crystal & symmetry & functional & result \\
\hline
ZrNi3Ge2 & No. 194 & PBEsol & V/N 14 Å³/atom \\
Mg2PtGaO6 & R3 & r²SCAN & formation energy from the elements -1.9 eV/atom \\
YHBrI & No. 164 & r2SCAN+D3(BJ) & hole effective mass m_h* harmonically averaged over directions 1.070 mₑ; G_H 16.64 GPa; Young's modulus (Voigt–Reuss–Hill average) 41.51 GPa; stiffness matrix element C11 93.67 GPa; stiffness matrix element C12 22.93 GPa \\
TiWAlC & P-6m2 & r²SCAN & DOS near E_F (about ±0.2 eV) 0.549 states/eV per atom \\